Experimentally, LaGe2 (α-ThSi2 type, I41/amd) has a density of 7.059 g/cm³ (pycnometric). We ran PBEsol on LaGe2 (P6/mmm) and found that its density is 6.776 g/cm³, its mean distance to the nearest neighbour is 2.786 Å, its lattice constant a is 4.395 Å, its lattice constant c is 4.162 Å and its mean distance from the Ge site to its 3 nearest neighbours is 2.538 Å. When unstrained HfN (fcc, Fm-3m) is measured, the density is 13.84 g/cm³ (theoretical density). We ran PBEsol on rock-salt HfN (Fm-3m) (+2.4% biaxial strain in the (110) plane) and found that its density is 13.60 g/cm³, its mean distance to the nearest neighbour is 2.259 Å, its shortest distance from Hf to its first shell of neighbours is 2.259 Å, its longest distance from Hf to its first shell of neighbours is 2.305 Å and its strain normal to the (110) plane is -1.672 %. We ran PBEsol on KNaTe (#129) and found that its density is 3.069 g/cm³, its mean distance to the nearest neighbour is 3.244 Å, its lattice constant a is 4.984 Å, its lattice constant c is 8.263 Å and its mean distance from the Na site to its 4 nearest neighbours is 3.118 Å. Experimentally, unstrained LiAl (δ, cubic, Fd-3m) has a density of 1.725 g/cm³. When β-LiAl (Fd-3m) (-2% uniaxial strain along [110]) is calculated with PBEsol, the density is 1.807 g/cm³, the mean distance to the nearest neighbour is 2.712 Å, the shortest distance from Al to its first shell of neighbours is 2.713 Å, the longest distance from Al to its first shell of neighbours is 2.739 Å and the mean transverse strain is 0.420 %.